{"compound": "(101) NbMoO4 surface", "space_group": "Pbcn", "method": "r2SCAN", "surface energy [J/m2]": 1.22}
{"compound": "(10-12) Ca7Mg2Sb2Te6 surface", "space_group": "P-3m1", "method": "r2SCAN+rVV10", "surface energy [J/m2]": 0.65}
{"compound": "(001) Sb3Te2S2 surface", "space_group": "C2/m", "method": "r2SCAN+rVV10", "remark": "perhaps lowered by a distortion", "surface energy [J/m2]": 0.19}
{"compound": "SnGe9", "space_group": "I-4", "system": "(210) surface", "method": "r2SCAN+rVV10", "surface energy [J/m2]": 1.23}